Calculated properties

compound & space group & system & lab value & theory & remark & result \\
\hline
LaPdSb & F$\bar{4}$3m, no. 216 & - & - & DFT-PBEsol & doubtful & mean electronic relative permittivity 18.52; long-wavelength refractive index (mean over directions) 4.303 \\
orthorhombic yttrium indate & - & ε$_{biax}$ = +1.6% in the (010) plane & - & DD-r2SCANH & - & calculated smallest direct gap 5.205 eV \\
Cs$_4$Li$_4$PoTe$_3$ & I4mm, no. 107 & - & - & DFT-PBEsol & - & lowest optical phonon at the zone centre (negative if imaginary) 46.31 cm⁻¹ \\
B$_2$Cu$_2$S$_3$Se & C2, no. 5 & ε$_{biax}$ = +1% in the (001) plane & - & DFT-r2SCAN & - & lattice constant a 10.54 Å; lattice constant b 5.064 Å; lattice constant c 5.085 Å; density 4.510 g/cm³; mean distance to the nearest neighbour 2.050 Å; shortest distance from Cu to its first shell of neighbours 2.257 Å \\
wurtzite MgTe & P63mc & +4.5% shear strain between [11-20] and [0001] & - & DFT-PBEsol & - & lowest optical phonon at the zone centre (negative if imaginary) 36.34 cm⁻¹; mean lattice thermal conductivity at 300 K 7.835 W/(m K); lattice thermal conductivity across the c axis at 300 K 7.589 W/(m K); lattice thermal conductivity along the c axis at 300 K 8.327 W/(m K); mean lattice thermal conductivity at 300 K with a single isotope of each element 8.053 W/(m K) \\
low cristobalite (silicon dioxide) & - & - & static permittivity 3.81 (cristobalite, ceramic, microwave frequency) & DFT-r2SCAN & - & static dielectric constant 3.9 \\
CoF$_6$Ir & R$\bar{3}$, no. 148 & under an applied pressure of 3 GPa & - & HISS & doubtful & calculated band gap 2.92 eV \\
Fe$_2$NiW & P4/mmm, no. 123 & under an applied pressure of 5 GPa & - & AM05 & - & density of states within about 0.2 eV of the Fermi level 0.747 states/eV per atom; mean Fermi velocity 2.754 10⁵ m/s; spin polarisation near the Fermi level -48.06 %; largest spin moment on one atom 1.084 μB \\